First-principles data

At the the study of a defect in DD-RSH-CAM (with r²SCAN+rVV10's lattice and size correction) level, a F interstitial (F_i) in layered monoclinic germanium(IV) selenide shows a DD-RSH-CAM donor ionization energy of 1.71 eV, a defect acceptor level above the VBM (DD-RSH-CAM) of 1.54 eV and a DD-RSH-CAM depth of the defect's deepest level from the nearer band edge of 1.54 eV.
At the r2SCAN level, RhGe32Si31 (space group P-43m) shows a net magnetization of 0.0 μB/atom.
According to RPBE, the (0001) surface of GaZr4N3 (space group P63/mmc) (slab: large) has a RPBE-calculated adsorption energy E_ads for OH of -2.238 eV.
According to r²SCAN (on a learned potential's structures, which DFT didn't relax again where its forces were small, with any size correction from that potential's own relaxations), InRuO4 (space group P21/c) (remark: here with no correction for the supercell's size) has a migration energy for vacancy-mediated O diffusion along the most favorable pathway of 0.74 eV.
At the HSE06 level, double perovskite NaLa2TaO6 shows a calculated smallest valence-to-conduction band separation at the same k-point of 5.85 eV and a calculated fundamental gap including spin–orbit effects of 5.69 eV.
According to r2SCAN, Pd6Ag3Sb (space group P21/m) has a volume of 16 Å³ per atom.
According to r2SCAN, the (10-2) surface of La2IrGe (space group P21/m) has a γ_surf of 0.9 J/m².
According to r2SCAN, a (111)-oriented LiPd2Be surface (space group Fm-3m) has a γ_surf of 1.6 J/m².
At the r2SCAN level, a C interstitial (C_i) in Nb4N5 (space group I4/m) shows a C binding energy (one added atom) of -3.23 eV, a lattice volume expansion due to a single carbon interstitial of 5.5 Å^3 and a net cell magnetic moment change ΔM for one added C atom of 0.00 μ_B.
According to r2SCAN, a (010)-oriented orthorhombic yttrium nickelate surface has a γ_surf of 1.5 J/m².
At the r2SCAN level, the (001) surface of Ba4Hf3O10 (space group I4/mmm) shows an ionization potential of 4.0 eV.
According to r2SCAN, interstitial O in GeSi3 (space group P-4m2) has a lattice volume expansion due to a single oxygen interstitial of 12.8 Å^3 and a net cell magnetic moment change ΔM for one added O atom of 0.00 μ_B.
According to r2SCAN, L21 Ni2TaGa has a K0 of 212 GPa.
At the r2SCAN level, a (130)-oriented Zr3FeN surface (space group Cmcm) shows a γ_surf of 1.8 J/m².
At the r2SCAN level, Y2Co2Ga (space group Immm) (spin-restricted) shows a density ρ of 6.70 g/cm^3, an E_coh of 4.37 eV atom⁻¹ and a DOS at EF of 0.897 per eV per atom.
According to r²SCAN+U, Cu3Mo2O9 (space group Pnma) has a formation enthalpy of -1.4 eV atom⁻¹.
According to G0W0@HSE06, AgTaP2O6(P2O7) (space group P212121) (start: HSE06) has a lowest direct QP gap from one-shot GW starting from HSE06 of 5.41 eV and a G0W0 offset of the lowest direct gap above the band gap (HSE06 starting point) of 0.00 eV.
At the r2SCAN level, the (131) surface of Mn3Co2RhAs3 (space group Amm2) shows a γ_surf of 1.0 J/m².
According to r2SCAN, FeGa2Se4 (space group P-42m) has a net magnetization of 0.0 μB/atom.
At the r²SCAN+rVV10 level, AgInTeSe (space group I212121) shows a K0 of 48 GPa.
At the r2SCAN level, In2Ti2O7 (space group C2/m) shows a formation enthalpy of -2.6 eV atom⁻¹.
At the r²SCAN+rVV10 level, Ba2Bi2O5 (space group P21/c) shows a modulus of elasticity in shear of 27 GPa and a Young's modulus of elasticity of 69 GPa.
At the r2SCAN level, TiTa4B6 (space group Cmmm) shows a net magnetization of 0.0 μB/atom.
At the r2SCAN level, ScIrO4 (space group P21/c) shows a density ρ of 7.46 g/cm^3, an energy relative to competing phases of 29 meV/atom and an E_coh of 5.81 eV atom⁻¹.
At the r2SCAN level, Fe3CuN (space group Pm-3m) shows a formation enthalpy of 0.0 eV atom⁻¹.
According to r²SCAN+rVV10, Cu5S4 (space group I-42m) has a density ρ of 5.10 g/cm^3, an energy relative to competing phases of 8 meV/atom, an E_coh of 3.93 eV atom⁻¹ and a DOS at EF of 0.63 per eV per atom.
At the HSE06 level, ordered W0.125Mo0.875Se2 (space group Cm) shows a calculated band gap Eg of 1.4 eV.
According to r2SCAN, ThCoGe (space group P4/nmm) (no spin) has a calculated band gap Eg of 0.0 eV.
At the r2SCAN level, Zr8C4O (space group P-4m2) shows a K0 of 168 GPa.
According to DD-RSH-CAM, as a correction to r²SCAN, a (010)-oriented BeB2C2 surface (space group Pmmn) (atoms: as cut) has a depth of the valence band maximum below the vacuum level from DD-RSH-CAM of 3.32 eV and an E_vac − E_CBM (DD-RSH-CAM) of 2.05 eV.
According to r2SCAN, Pb3SiO5 (space group P21) has a volume of 16 Å³ per atom.
At the r2SCAN level, Ti2CuSi2 (space group C2/m) shows a K0 of 158 GPa.